Computed values

r2SCAN run on MnAsS4, neutral arsenic antisite on the sulfur site (next to 1 As and 2 Mn) in a sheet, 36-atom cell, from the pure elements finished: defect formation enthalpy ΔHf = 1.22 eV
PBEsol run on Co2ZnAl3 [P4/mmm] finished: lattice parameter along the a axis = 2.863 Å, unit-cell parameter c = 9.087 Å, mass per unit volume = 5.891 g cm⁻³, avg. NN distance rNN = 2.473 Å, min. internuclear distance = 2.413 Å
r2SCAN run on V3Mn2Al2 [R-3m] (remark: doubtful) finished: E_f = -0.27 eV per atom
PET-OMat-S (machine-learned potential) run on Hf2Pd3Ag [P4mm], (110) surface, 9.7 Å film finished: surface energy per unit area = 1.42 J/m2
r2SCAN+SOC run on gold tin antimonide (Au3Sn2Sb2) [#12] finished: D(E) averaged from about 0.4 eV below to about 0.4 eV above EF = 0.400 states/eV per atom
optPBE-vdW run on Cd3ZnS2Se2 [#35], substitutional phosphorus on the selenium site, 1 in 8 (remark: doubtful: it includes the strain energy of another functional's geometry) finished: energy of substitution = 2.03 eV
r2SCAN+rVV10 run on NiCu2Al2 intermetallic [#166] finished: D(E) averaged from about 0.4 eV below to about 0.4 eV above EF = 0.549 states/eV per atom
HSE06 run on Cd2HgSe2Te [#156], (11-20) surface plane, 8.8 Å film finished: ionisation energy = 5.88 eV
PBEsol run on hafnium platinum silicide (HfPtSi) [#11] finished: D(E) averaged from about 0.4 eV below to about 0.4 eV above EF = 0.279 states/eV per atom, arithmetic mean of the Voigt and Reuss shear moduli = 108.2 GPa, Young's modulus E in the Hill approximation = 276.7 GPa, Hill-averaged Poisson ratio = 0.278, vL (polycrystal) = 5.005 km s⁻¹, transverse wave speed cT in a polycrystalline solid = 2.775 km s⁻¹
PBEsol run on rubidium potassium silver phosphide (RbKAgP) [#11] finished: mean atomic volume = 28.8 Å3/atom
HSEsol run on zirconium titanate, slab cut parallel to the (110) plane, about 7 Å thick ({100} on the underlying tetragonal axes) finished: CBM depth below vacuum = 4.42 eV
PBEsol+DMFT run on D022 VPt3 [I4/mmm] finished: largest long-lived d-shell local moment in the paramagnetic state = 0.656 Bohr magnetons, max. instantaneous d moment = 1.972 Bohr magnetons
PBEsol run on La3Pt3InGaSn [#6] finished: E_f = -1.03 eV per atom
SG4 run on Mg6ZnAl intermetallic [#12], substitutional lithium on the zinc site, 1 in 4 finished: D(E) averaged from about 0.4 eV below to about 0.4 eV above EF = 0.390 states/eV per atom
PBEsol+D3 run on Be2SeTe [#122], (110) surface plane, 5.7 Å film finished: ionisation energy = 5.72 eV
HSE06 run on RhCoPt2 intermetallic [#166] finished: largest atomic spin magnetic moment = 2.307 Bohr magnetons